DFT results

r2SCAN predicts that Cu-for-Al substitution at the Al3Sc(111)‖3C-SiC(111) (Si-terminated) coincidence interface (1 solute per 1.16 nm², 4:13 surface unit cell match, twist angle 13.9°, SiC strain 4.1% and 4.1%) (remark: not checked against measurements; an idealized interface, with no sites tried inside the SiC; the conductor would break within itself first) has a free-surface segregation energy from a substitutional site in bulk Al3Sc (negative if bound), solute on the Al3Sc fracture surface of 0.48 eV.

r2SCAN gives Ti on the Sc site at the coincidence interface between Al3Sc(111) and N-terminated TiN(111) (1 solute per 0.87 nm², 1:4 surface unit cell match, twist angle 0°, TiN strain -3.4% and -3.4%) (remark: not checked against measurements; an idealized interface, with no sites tried inside the TiN; the conductor would break within itself first) a free-surface segregation energy from a substitutional site in bulk Al3Sc (negative if bound), solute on the Al3Sc fracture surface of -0.25 eV.